DFT results

| Formula | Symmetry | Method | Bulk modulus B_0 [GPa] |
|---|---|---|---|
| Zr4AsTe3 | P-6m2 | DFT-r2SCAN | 104 |
| Ti5Nb2In2B10 | P3m1 | DFT-PBE | 193 |
| CsRbNb2O6 | P-1 | DFT-r2SCAN | 32 |
| RbCuSb2Se3S | Cmcm | r2SCAN+rVV10 | 44 |
| HfRuSi | P-62m | DFT-PBE | 200 |
| TaW3B2 | Fmm2 | DFT-r2SCAN | 323 |
| KCd4P3 | R-3m | DFT-r2SCAN | 44 |
| V3MoN4 | P63/mmc | DFT-PBE | 338 |